gas-phase reaction Ga(NEt2)3 + NH3 → Ga(NH2)(NEt2)2 + HNEt2 by ωB97M(2)//PBE0-D3(BJ) (remark: not checked against measurements; the reactants first form a complex; the barrier from the reactants' complex may be much higher) -> enthalpy of activation, ΔH‡, at T = 298 K for a single step, with separated reactants as the zero of enthalpy -3.3 kJ/mol
vapor-phase conversion of Co(CO)3 into Co(C2H5)I(CO)3 via CH3CH2I oxidative addition by r²SCAN-D4//ωB97X-D3(BJ) (remark: the same calculation in ωB97M-V missed its lab check on activation energies; backside and radical paths weren't searched) -> H(TS) − H(separated reactants) at 298 K on the doublet (S = 1/2) surface 14.8 kJ/mol